Computed values

With hybrid DFT (HSE06), we obtain for B on Se's site in zinc-blende ZnSe (F-43m) a nearest-neighbor B-Se distance (charge state +3) of 1.98 Å and a boron displacement from the lattice site in the +3 charge state of 2.39 Å.